Calculated properties

Bi₂SbSr₄ (I4̄2d), Sb-site Sn (SnSb), 1 out of 4; DFT-PBEsol; DOS near EF (about ±0.4 eV): 0.641 states/eV per atom
Pd₄SiSr (Pmma), neutral Sr self-interstitial (Srᵢ), 24-atom cell, μi = μi(pure element); GAM (remark: doubtful: it includes the strain energy of another functional's geometry); E_f: 4.0 eV
HfIn₄Pd₅ (110) (P4/mmm), d_slab = 9.4 Å; vdW-DF3-opt1 (remark: doubtful); DOS near EF (about ±0.2 eV): 0.433 states/eV per atom
Ag2CrGaF8 (Cmmm), (010) surface, 11.4 Å film; DFT-PBEsol; surface energy per unit area: 0.1 J/m^2
HfP₆Y₅ (010) (C2/m), d_slab = 11.7 Å; r2SCAN+SOC (remark: doubtful: it includes the strain energy of another functional's geometry); surface energy per unit area: 1.5 J/m^2
O₂Te (100) (Fdd2), d_slab = 9.7 Å; DFT-r2SCAN; surface energy per unit area: 0.7 J/m^2
I₅KSn₂ (Fmmm), Sn-site Ag (AgSn), 1 out of 8; AM05 (remark: doubtful: it includes the strain energy of another functional's geometry); substitutional energy: 1.4 eV
Ni₂Zr₅ (P1̄); OFR2; DOS near EF (about ±0.4 eV): 1.153 states/eV per atom
FrK₂NbO₄ (I4̄2m); DFT-r2SCAN; me*: 0.52 m_e
Ag₃InLa₂Zn₄ (P4̄m2), neutral La-on-Zn antisite (LaZn) (site 1 of 3), 30-atom supercell; BLYP; DOS near EF (about ±0.4 eV): 0.692 states/eV per atom
Zr4NbCN4 (Cm), neutral N interstitial, 30-atom cell; DFT-PBEsol; DOS near EF (about ±0.4 eV): 0.313 states/eV per atom
S₃Sc₂ (010) (C2/c), d_slab = 5.4 Å; DFT-PBEsol; theoretical Eg: 1.7 eV; vs experiment: bulk S3Sc2 (Fddd): band gap = 2.8 eV
ordered ScTa₀.₅Nb₀.₅Ge, (001) film, ≈15 Å thick, Sc → Ti substitution at the outermost Sc sites; PBEsol+SOC; net magnetization: 0.1 Bohr magnetons per atom
Cd₂SnTe₅Zn₂ (Cm), neutral vacancy on the Te sublattice (VTe) (next to 3 Cd and 1 Zn), 30-atom cell, μi = μi(pure element); DFT-r2SCAN; E_f: 2.6 eV
AlNaPo₂ (I4/mcm); PET-MAD-S 1.6+D3(BJ) (machine-learned potential) (remark: without LO-TO splitting); highest-frequency Γ mode without LO–TO splitting: 327 1/cm
NiSi₃Sr₂ (P6̄2m); SOGGA (remark: doubtful: it includes the strain energy of another functional's geometry); ΔHf: -0.5 eV/atom